{"compound": "CaPd2Sb", "space_group": "Pnma", "method": "r²SCAN", "density of states at the Fermi energy including spin-orbit interaction [per eV per atom]": 0.29}
{"compound": "La2Ni4AuSn3", "space_group": "P-4m2, #115", "method": "r²SCAN", "density of states at the Fermi energy including spin-orbit interaction [per eV per atom]": 0.73}
{"compound": "Na3LiSb2S6", "space_group": "C2/m, #12", "method": "r²SCAN", "density of states at the Fermi energy including spin-orbit interaction [per eV per atom]": 0.45}
{"compound": "La2IrZnC", "space_group": "P4/mmm, #123", "method": "r²SCAN", "density of states at the Fermi energy including spin-orbit interaction [per eV per atom]": 0.60, "cohesive energy E_c including the spin-orbit interaction [eV atom⁻¹]": 5.13}